First-principles data

Li4ScZn12Al12 (space group I-43m, #217) was studied in r2SCAN, where its formation energy equals -0.15 eV/atom.
Rh2TeO6 (space group Pnnm, #58) was studied in r2SCAN, where its formation energy equals -0.99 eV/atom.
Fe3PdAs8 (space group P2/m, #10) was studied in r2SCAN, where its formation energy equals -0.18 eV/atom.
Sr2VMoO6 (space group P4/mmm, #123) was studied in r2SCAN, where its formation energy equals -2.85 eV/atom.
BaCdZnSb2 (space group Pnma, #62) was studied in HSE06+D3, where its formation energy equals -0.64 eV/atom.
Within r2SCAN, HgAsP (space group Pna21, #33) is found to have a formation energy of 0.03 eV/atom.
Si29C31 (space group Cm, #8) was studied in r2SCAN, where its formation energy equals -0.24 eV/atom.
CuMn2Te3 (space group Imm2, #44) was studied in r2SCAN, where its formation energy equals -0.38 eV/atom.
Within HSE06, Mg6HfS8 (space group Fm-3m, #225) is found to have a formation energy of -1.61 eV/atom.
Be5PtTe6 (space group P-4m2) was studied in r2SCAN, where its formation energy equals -0.43 eV/atom.
Ni3Be2Si2 (space group R3m, #160) was studied in r2SCAN, where its formation energy equals -0.46 eV/atom.
Within r2SCAN+U, TlCuO (space group P21/m) is found to have a formation energy of -0.62 eV/atom.